Simulation summary

LAK on r²SCAN geometries predicts that an O atom (bonded to 2 Ga and 1 Zn; 3.64 Å from the defect) at an O vacancy (charge +2; the missing O was bonded to 2 Ga and 1 Zn; nearest metals Ga at 2.0 Å, Ga at 2.4 Å, Zn at 2.9 Å, Ga at 3.0 Å and Zn at 3.7 Å) in a-Ga-Zn-O (cation ratio Ga:Zn = 2:1) (remark: such values missed their lab check; a learned potential made the glass; includes a lasting rearrangement of the glass) has a C_Q(¹⁷O) of 3.02 MHz.

PBEsol on rescaled r²SCAN geometries predicts that the Cl_Mo + N_i defect complex in molybdenum (Im-3m, #229) (108-site cell, 3.79 Å separation, no common host neighbours, N with 6 Mo neighbours) (remark: not checked against measurements; the interaction reaches far, so further shells and periodic images may matter) has an Eb (positive if bound) of 0.281 eV.

HISS predicts that substitutional zinc on the hafnium site (Zn_{Hf}) in zircon-type hafnium silicate (total magnetic moment 2 μB for q = +2 and 1 μB for q = +1) (remark: the same atoms are lower as another defect; from an extrapolated curve; such barriers missed their lab check, and real ones can be far lower) has a Marcus-theory energy barrier to hole capture, initial charge +1 of 0.13 eV.

r²SCAN+rVV10 + harmonic transition-state theory on rescaled r²SCAN geometries and vibrations predicts that O migration by the interstitial mechanism in TaSi2 (P6222) (in the fastest direction, within the (001) plane) (remark: not checked against measurements; reaching this path from the most stable site may cost more) has a base-10 logarithm of the diffusivity D (m²/s) at 100 °C of -13.3, a base-10 logarithm of the diffusivity D (m²/s) at 400 °C of -10.4, a base-10 logarithm of the diffusivity D (m²/s) at 800 °C of -9.1, an activation energy for diffusion from the Arrhenius slope at 400 °C of 0.47 eV and a log10 of the diffusion pre-exponential factor D0 (m²/s) at 400 °C of -6.8.

r²SCAN+rVV10 gives the band of the Ga-F stretch of F bonded to Ga and W (mixed with the W-O stretch of OH bonded to Ga and W; one mode per cell) at the reacting site before the step O-WF5* + H2O → O-WF4(OH)* + HF (earlier: WF6 binds at O-H and loses F as HF) on amorphous InGaZnO4 with 6.9 OH per nm² (1.2 nm² cell) (remark: not checked against measurements; one small patch, and a learned potential made the glass) an infrared band strength per cell for out-of-plane polarisation of 14 km/mol.

transition-state theory on RPBE//r²SCAN+rVV10 predicts that the etch step CH3F(g) → CH3 (on 1 O) + F (on 3 Y) (CH3F breaking its C-F bond) on clean bixbyite Y2O3(111) surface (simulation cell of 1.94 nm²) (remark: not checked against measurements) has a log10 of the rate of passage through the TS in s⁻¹ per free site from the gas-phase reactant at 1 Torr and 250 °C of -9.3, a log10 of the rate of passage through the TS in s⁻¹ per free site from the gas-phase reactant at 1 Torr and 600 °C of -4.3, a common logarithm of the rate coefficient in s⁻¹ for crossing the barrier from the adsorbed state at 25 °C of -11.7, a common logarithm of the rate coefficient in s⁻¹ for crossing the barrier from the adsorbed state at 250 °C of -1.4 and a common logarithm of the rate coefficient in s⁻¹ for crossing the barrier from the adsorbed state at 600 °C of 4.1.

r²SCAN+rVV10//rev-vdW-DF2 gives C2 on the (001) face of Al/Cu-terminated η2-CuAl in the b < c < a setting (remark: the same calculation in rev-vdW-DF2 missed its lab check) an energy of formation from CH4(g) and H2(g) of 4.35 eV.

DD-r²SCAN gives Tc on In's site in bixbyite In2O3 (Ia-3) (on the In site with 6 O neighbours at a mean 2.18 Å, net spin 2 μB at charge +2 and 3 μB at charge +1, in a metastable form at charge +2) (remark: the host also self-traps holes; such values missed their lab check) an Eem^vert (h⁺ capture, initial q = +1) of 0.22 eV and a vertical absorption energy for exciting a valence band electron to the defect at charge +2 of 2.09 eV.

HSE06-D3(BJ)//r²SCAN+rVV10 with a ωB97M-V cluster correction predicts that the etch step (*Si)2(*SiCl)Si• + Cl2(g) → (*Si)2(*SiCl)SiCl + Cl(g) (the dangling bond taking Cl from Cl2) on Si(100)-(2×1), with one Cl on each dimer atom (1.18 nm² cell) (remark: r2SCAN+rVV10 missed its lab check on barriers; a higher saddle may lie on the way; its electronic state is in doubt; semilocal DFT tends to lower or remove radicals' barriers) has a ΔE‡ relative to the adsorbed reactants of 0.47 eV.

r²SCAN ΔSCF on r²SCAN+rVV10 geometries gives a surface Al atom (bonded to 4 O, and to O of the adsorbate; 1.7 Å below the adsorbate-free surface's top heavy atom) beside intact adsorbed Hf(OtBu)4 on amorphous Al2O3 with 7.2 OH groups/nm² (0.45 nm⁻² coverage) (remark: its lab check passed, but had no case like this; one small patch, and a learned potential made the glass; the surface is metastable, as it has a lower form; partly dissociated, with a bond stretched by over 18%; its calibration, in a metal, may not carry over; a bond of the surface opens) an Al 2p3/2 BE (vs. E_vac of the adsorbate-free surface, one-point calibration to experiment) of 79.60 eV.

DD-PBE0 on HSE06 geometries gives substitutional chromium on the titanium site (Cr_{Ti}) in rutile (titanium dioxide) (charge -1, spin 3/2, about D2h symmetry, nucleus: Ti with 6 O at 1.93 to 2.02 Å, 3.54 Å from the atom with the most spin, mean of 4 alike) a ∫(ρ↑ − ρ↓) dV over the atom's Voronoi cell of 0.012 electrons.

r²SCAN+rVV10 predicts that GaEt3 adsorbed on bare rutile SnO2(110) (coverage 0.78 per nm², intact) (remark: partly dissociated, with a bond stretched by over 18%; the gap nearly closes, so it's sensitive to the cell and method; at best metastable, as a reacted form is lower in r2SCAN+rVV10) has a dispersion component of the adsorption energy from the nonlocal correlation functional of -0.63 eV.

r²SCAN+rVV10 gives wurtzite-structure ZnO containing 8.33 at.% sodium and 8.33 at.% gallium relative to total cations (zero pressure, single Zn40Na4Ga4O48 SQS realization, uniform (no nucleation or domain walls) switching through the layered hexagonal structure) (remark: this method missed its lab check; real films switch at far lower fields) a forward-switching intrinsic Ec, from the steepest gradient of the energy–polarization path of 14.4 MV/cm and a backward-switching intrinsic Ec, from the steepest gradient of the energy–polarization path of 13.6 MV/cm.

DFT-PBEsol gives the band of the Ru-C stretch of CH bonded to two C and Ru (the lower in wavenumber of 2 such; one mode per cell) at the reacting site before the step O-H* + O-Ru(EtCp)* → (O)2Ru* + EtCpH (earlier: Ru(EtCp)(dmpd) binds at O-H and loses dmpd as Hdmpd; dmpd = 2,4-dimethylpentadienyl) on amorphous SiO2 with 4.1 OH per nm² (1.5 nm² cell) (remark: one small patch, and a learned potential made the glass) a mean bond distance of the stretching bonds of 2.106 Å.

rev-vdW-DF2//r²SCAN+rVV10 gives the reaction Ga* + 3 F* + 2 SiI4(g) → GaFI2(g) + 2 SiFI3(g) at the added Ga atom (originally bonded to 6 F) on GaF3(01-12) + 1 GaF3 unit (surface area of 2.01 nm² per cell) (remark: r2SCAN+rVV10 missed its lab check on which materials etch) a ΔE_rxn per atom removed (overall reaction) of -0.03 eV.

hybrid DFT (HSE06) predicts that substitutional magnesium on the silicon site next to substitutional oxygen on the carbon site (Mg_{Si}–O_{C}) in 4H-silicon carbide (P63mc, #186) (4H polytype, charge -1, spin 1/2, on the hexagonal site of C and the quasi-cubic site of Si, about Cs symmetry, nucleus: Si with 4 C at 1.88 to 1.90 Å, 2.72 Å from the atom with the most spin, mean of 2 alike) has a ∫(ρ↑ − ρ↓) dV over the atom's Voronoi cell of 0.056 electrons, a site-projected net spin of s character (PAW sphere) of 0.004 electrons, an atomic p spin population ρp (PAW sphere) of 0.002 electrons and a Nd↑ − Nd↓ in the atom's PAW sphere of 0.013 electrons.

optB88-vdW//rev-vdW-DF2 gives the reaction Al(CH3)2ClI* + Cu* → Al(CH3)ClI* + Cu(CH3)* on Al/Cu-terminated θ-CuAl2(101) (remark: the same calculation in rev-vdW-DF2 missed its lab check) an activation energy relative to the separately adsorbed reactants of 1.27 eV.

hybrid DFT (HSE06) predicts that substitutional carbon on the arsenic site next to a vacant boron site (C_{As}–Va_{B}) in cubic boron arsenide (F-43m, #216) (most stable configuration of each charge state) (remark: the spin is unsure; not checked against measurements) has a lowest principal value of the elastic dipole tensor for q = -1, EF = E_VBM (positive = expansive) of -16.5 eV, an elastic dipole tensor, middle principal component, q = -1, EF at VBM, positive if the defect expands the lattice of -16.5 eV and a P1 in the -1 charge state for EF = Ev (elastic dipole principal values ordered P1 ≥ P2 ≥ P3, positive for dilatation of the crystal) of -0.3 eV.

DFT-PBEsol predicts that H diffusion along the coincidence interface of Ru(0001) with O-terminated α-quartz SiO2(0001) (matched at 13:4 surface cells, rotated by 13.9°, SiO2 strained by -0.9% and -0.9%) (remark: the same calculation in r2SCAN missed its lab check; an idealized interface; metastable, as the host can rebuild around the defect; some host atoms leave their sites in the lowest form; includes a shift of the silica, which depends on the coverage) has a ΔE_seg (reference: most stable solute site in bulk Ru, negative = segregation favored) of -1.22 eV.

transition-state theory with Eckart tunneling on PW6B95-D3(BJ)//ωB97X-D3(BJ) gives TaF5 + In(CH3)3 → Ta(CH3)F4 + In(CH3)2F (gas-phase ligand exchange) (remark: not checked against measurements; in ωB97M-V at 300 °C it's limited by the products' separation, so only an upper bound; overstated, as the saddle lies below the reactants) a log10 k at 100 °C (high-pressure limit, k in cm³ molecule⁻¹ s⁻¹) of -15.0, a log10 k at 200 °C (high-pressure limit, k in cm³ molecule⁻¹ s⁻¹) of -13.7, a log10 k at 300 °C (high-pressure limit, k in cm³ molecule⁻¹ s⁻¹) of -12.9 and a log10 k at 400 °C (high-pressure limit, k in cm³ molecule⁻¹ s⁻¹) of -12.3.

DFT (r2SCAN) gives substitutional cerium on the zirconium site (Ce_{Zr}) in ordered Hf0.5Zr0.5O2 (P-1, #2) (chemically ordered alloy) an unpaired electron number in the q = 0 state of 0.0, an unpaired electron number in the q = -1 state of 1 and a Ce site-projected magnetic moment inside the PAW augmentation sphere, defect charge -1 of 0.90 μ_B.

DFT (r2SCAN) predicts that substitutional cerium on the gallium site (Ce_{Ga}) in ordered Ga0.75Al0.25P (P-43m, #215) (chemically ordered alloy) has an unpaired electron number in the q = +1 state of 0.0, an unpaired electron number in the q = 0 state of 1 and a Ce site-projected magnetic moment inside the PAW augmentation sphere, defect charge 0 of 0.93 μ_B.

DFT-PBEsol predicts that TiSi2 (Cmcm) (C49 structure, axes a < c < b, in shear on (001) along [100], other stresses relaxed) (remark: the same calculation in r2SCAN missed its lab check; in r2SCAN an instability sets in before the peak) has an ideal shear strength (first maximum of the true stress) of 18.9 GPa.

HSE06+D3(BJ) gives an S vacancy with added 2 H near the interface of amorphous HfO2 on monolayer MoS2 (1.5 Å into the monolayer MoS2 from interface 1) (remark: one site in one model; its depth differs with its charge) a net spin magnetic moment in charge state -1 of 1 μ_B and a largest Hirshfeld atomic magnetic moment, on Mo, in charge state -1 of 0.69 μ_B.

ωB97M-V//ωB97X-D3(BJ) gives the gas-phase dissociation Ru(CO)(tBu-dad)⁺ (rearranged) → Ru(tBu-dad) + CO⁺ (tBu-dad: 1,4-di-tert-butyl-1,4-diazabutadiene) (remark: not checked against measurements; a ground state's spin is unsure) a 0 K dissociation energy of 10.55 eV.

r²SCAN ΔSCF predicts that substitutional osmium on the germanium site (Os_{Ge}) in rutile germania (charge +2, atom: O with 1 Os at 1.87 Å and 2 Ge at 1.98 Å, 1.9 Å from the defect) (remark: such values missed their lab check; less sure, as charge may have moved towards the hole) has an O 1s BE shift vs. pristine crystal of 1.18 eV and a final-state relaxation contribution to the O 1s BE shift from the perfect-lattice value of -0.87 eV.

DFT (r2SCAN) predicts that an O atom (bonded to 4 Zn; 1.99 Å from the defect) at interstitial H (charge -1; as a hydroxyl; nearest metals Zn at 2.6 Å, Zn at 2.6 Å, In at 2.7 Å, In at 2.7 Å and Zn at 3.0 Å) in a-In-Zn-O (cation ratio In:Zn = 1:1) (remark: not checked against measurements; a learned potential made the glass; it may ionize in a larger cell; metals trap two of the electrons, and in HSE06 such forms are almost never as stable as charge +1; includes a lasting rearrangement of the glass; without the cell's charged background, about 0.2 eV higher per unit of positive charge; with the core hole its sign may differ) has a ΔEB(O 1s, initial state) with respect to the pristine-film O average of 0.17 eV and an initial-state ΔBE(O 1s) vs. the same atom without the defect of 0.11 eV.

DFT (r2SCAN) gives rhenium impurity at the CSL Σ5 (310)[001] symmetric tilt boundary in fcc copper (most favorable segregation site, 1 solute per 0.81 nm²) a shortest Re–Cu interatomic distance involving the solute of 2.61 Å, a Bader charge of solute Re of 0.11 e, a local magnetic moment of the Re solute from Hirshfeld analysis of 0.65 μ_B and an atomic volume of the Re solute (Voronoi) of 14.2 Å3.

RPBE on r²SCAN geometries predicts that an extra Pd atom in amorphous W4N (relaxed from the largest voids, mean over sites) (remark: not checked against measurements; a learned potential made the glass; an estimate, as the glass settled further at some sites) has a dissolution energy relative to bulk Pd of 0.82 eV.

RPBE//rev-vdW-DF2 predicts that the reaction Ni(Me-amd)2* → Ni(CH3NC(CH3)NCH2)(Me-amd)* + H* on Al/Ni-terminated NiAl(110) precovered with 7.3 CH3 per nm² (1.64 nm² cell, Me-amd: N,N'-dimethylacetamidinate) (remark: the barrier may be far too high, as the path may not begin at the reactant's lowest pose; the surface itself rearranges; the layer rearranges into a higher form than its reference, and a lower one may exist; the clean surface was searched harder than the layer; it binds differently on the clean surface) has a transition-state destabilisation relative to the clean surface, both energies referenced to the gas (positive = less stable) of 3.90 eV.

a collision-limit estimate on CCSD(T)//PBE0-D3(BJ) gives the gas-phase reaction TiH(OMe)3 → Ti(OMe)3 + H (remark: not checked against measurements) a log10 of an upper bound on the high-pressure rate constant in s⁻¹ at 200 °C of -10.9, a log10 of an upper bound on the high-pressure rate constant in s⁻¹ at 300 °C of -6.0 and a log10 of an upper bound on the high-pressure rate constant in s⁻¹ at 400 °C of -2.5.

DD-r²SCAN predicts that substitutional magnesium on the zirconium site next to substitutional titanium on the zirconium site (Mg_{Zr}–Ti_{Zr}) in monoclinic zirconium dioxide (P21/c, #14) (most stable configuration of each charge state) (remark: the pair may not be bound; not checked against measurements) has an Ω_rel for q = -3 with EF at the valence-band maximum of 2.0 Å3 and an Ω_rel for q = -3 with EF at the conduction-band minimum of 1.1 Å3.